Calculated properties

Formula	System	Functional	Remark	Lattice constant a [Å]	Lattice constant b [Å]	Lattice constant c [Å]
polar orthorhombic (Pca21) Hf0.5Zr0.5O2 with N on 3.12% of the anion sites and F on 3.12% of the anion sites	stress-free, one quasi-random Hf16Zr16O60N2F2 cell	PBEsol	not checked against measurements	5.242	5.042	5.072